DFT results

We ran MACE-MPA-0 (machine-learned potential) on CuAlSnS₄ (space group I-4, no. 82) and found that its GH is 21.38 GPa, its Hill-averaged Young's modulus is 53.99 GPa, its elastic stiffness constant C11 is 50.71 GPa, its elastic stiffness constant C12 is 25.59 GPa, its elastic stiffness constant C13 is 32.27 GPa and its elastic stiffness constant C33 is 64.72 GPa.
When LaBiO₂Cl₂ (space group P4mm, no. 99) is calculated with DFT-r2SCAN, the electron band mass is 0.34 m₀.